## Ta$_{4}$N$_{3}$ in I4/mmm, No. 139, Ru at an interstitial site, ordered alloy
RPBE on r²SCAN geometries results
remark: not checked against measurements
solution energy (against bulk Ru): 5.71 eV

## Al$_{2}$Cu in I4/mcm, No. 140, F at an interstitial site, ground-state site, F–Al coordination number 2, fluorine uptake from HF with H$_{2}$ evolution
r²SCAN results
remark: not checked against measurements
solution energy (without zero-point energy): -0.34 eV
solution energy (with zero-point energy): -0.40 eV

## Al$_{2}$O$_{3}$ in non-crystalline form, one He atom, deepest energy well in a single cell, centered 2.54 Å from the closest atom of the undisturbed matrix, with a closest contact of 2.58 Å between He and O
r²SCAN+rVV10 results
remark: not checked against measurements; a learned potential made the glass
solution energy (from the free gas, negative if bound): 0.11 eV
zero-point correction to the solution energy: 0.05 eV

## WC in P$\bar{6}$m2, No. 187, Li-for-W substitution
optB86b-vdW on r²SCAN geometries results
remark: not checked against measurements
solution energy (against bulk Li and bulk W): 4.24 eV

## an extra Y atom in hydrogenated amorphous silicon carbonitride (SiCN:H) with 39% H, charge +2, Fermi level at mid-gap, mean over cells' lowest sites
r²SCAN results
remark: not checked against measurements; the glass is a bond-switching model; charge or spin leaves the guest in some cells; the glass settled further in some cells
solution energy (against bulk Y): 1.51 eV
solution energy (against a free Y atom): -2.60 eV

## CoSi$_{2}$ in Fm$\bar{3}$m, No. 225, Al-for-Co substitution
r²SCAN results
remark: not checked against measurements
solution energy (against bulk Al and bulk Co): 2.26 eV

## ScAl$_{3}$ in Pm$\bar{3}$m, No. 221, S at an interstitial site, minimum-energy S site, 5 Al in the coordination shell, Al dislodged from host lattice sites, S$_{2}$ as source gas
PBEsol on rescaled r²SCAN geometries results
remark: not checked against measurements
solution energy (without zero-point energy): 1.24 eV
solution energy (with zero-point energy from r2SCAN): 1.26 eV

## amorphous SiOC (9 at.% C, no H, modeled as Si$_{42}$C$_{10}$O$_{64}$), one HCl molecule, deepest energy well in a single cell, centered 3.16 Å from the closest atom of the undisturbed matrix, with a closest contact of 1.96 Å between H and O
r²SCAN on r²SCAN+rVV10 geometries results
remark: not checked against measurements; the glass is a bond-switching model; for the intact gas, which may also react with the glass
solution energy (from the free gas, negative if bound): -0.19 eV

## amorphous Ta$_{4}$N$_{5}$ with one added K atom, relaxation started from the biggest holes in the network, averaged over sites
RPBE on r²SCAN geometries results
remark: not checked against measurements; a learned potential made the glass
solution energy (against bulk K): 1.17 eV

## HfN in Fm-3m, Si on Hf's site
optB86b-vdW on r²SCAN geometries results
remark: not checked against measurements
solution energy (against bulk Si and bulk Hf): 4.69 eV

## ZrN in Fm$\bar{3}$m, No. 225, Na at an interstitial site
PBEsol on r²SCAN geometries results
remark: not checked against measurements
solution energy (against bulk Na): 8.87 eV

## V in Im$\bar{3}$m, No. 229, vacancy-trapped hydrogen, H coordination: 5 V, incl. E$_{f}$(vacancy), H source: H$_{2}$ gas
PBEsol on rescaled r²SCAN geometries results
remark: not checked against measurements; run without spin, though r2SCAN would give the crystal moments
solution energy (without zero-point energy): 1.68 eV
solution energy (with zero-point energy from r2SCAN): 1.74 eV